Simulation summary

Formula	System	Method	Remark	Result
magnesia	Mg-site Sc (Sc_Mg), net spin 0 μB at charge +1 and 1 μB at charge 0	HSE06	such energies were too low in their lab check	vertical photoionization energy (electron release from charge 0) 1.58 eV; vertical emission energy if radiative (hole capture at charge 0) 4.96 eV
bixbyite yttria	Y-site Zr (Zr_Y), on the Y site with 6 O neighbours at a mean 2.28 Å, net spin 0 μB at charge +1 and 1 μB at charge 0, in a metastable form at charge +1	r2SCAN	such energies were too low in their lab check	vertical photoionization energy (electron release from charge 0) 1.61 eV